## NaSrBO₃ in #14, neutral sodium vacancy, 48-atom cell
r²SCAN results
net spin moment of the cell: 1 μB
largest spin moment on one atom: 0.052 μB

## Fe₇Al₄Ge₆ in #229, tin replacing aluminum, 1 in 8
r²SCAN results
remark: doubtful
density of states within about 0.4 eV of the Fermi level: 0.399 states/eV per atom
spin polarisation near the Fermi level: -54.50 %
net spin moment of the cell: 17.93 μB
largest spin moment on one atom: 1.947 μB